Compound	Symmetry	Functional	Result
CdZnAsBr	R3m	r2SCAN+rVV10	states at the Fermi level per eV per atom of its element (Cd 4d) 0.00; states at the Fermi level per eV per atom of its element (Zn 3d) 0.003; states at the Fermi level per eV per atom of its element (As 4s) 0.00; states at the Fermi level per eV per atom of its element (As 4p) 0.050; states at the Fermi level per eV per atom of its element (Br 4p) 0.00
Na4AgF5	Immm	r2SCAN + SOC	valence spin splitting 0.00 meV; valence spin splitting coefficient α 0.00 eV Å; conduction spin splitting 0.00 meV; conduction spin splitting coefficient α 0.00 eV Å
K2Cu(SeO4)2·6H2O Tutton's salt	-	r²SCAN	distance to the next valence band of its spin 0.00 eV; distance to the valence top of the other spin 0.67 eV
CeOs2Si2	No. 139	r²SCAN	mean Bader charge (Ce) 1.60 e; mean Bader charge (Os) -1.43 e; mean Bader charge (Si) 0.63 e
ScGaF6	Fm-3m	HSE06	calculated least direct gap 9.28 eV; calculated band gap with spin-orbit coupling 9.27 eV
K2U2TiS6	C2/m	r2SCAN+rVV10	site moments (U) 2.16 μB; site moments (Ti) 0.94 μB
Cs2In3	No. 139	r²SCAN	permittivity at 633 nm (ε1) 3.4; permittivity at 633 nm (ε2) 20
FORu	No. 92	r²SCAN	interband ε2 (0.5 eV) 26; interband ε2 (0.75 eV) 36; interband ε2 (1 eV) 19; interband ε2 (1.25 eV) 13; interband ε2 (1.5 eV) 10; interband ε2 (2 eV) 5.9
MoNb2	No. 139	r²SCAN	bulk modulus 203 GPa
C10H7F3O3	P-1	r2SCAN+rVV10	density 1.74 g/cm³
BrI3Sc2	No. 12	r2SCAN+rVV10	mean electron effective mass 2.10 electron masses
CsI5	No. 63	r2SCAN+rVV10	field gradient Vzz (Cs) -0.41 ×10²¹ V/m²; field gradient's asymmetry (Cs) 0.18; quadrupole coupling size (Cs) 0.034 MHz; highest NQR line (Cs) 0.007 MHz